DFT results

Formula, Space group, System, Method, CBM effective mass [m_e]
MgBi2Te4, "R-3m, no. 166", "free-standing 2D crystal, 2L", GAM, 0.10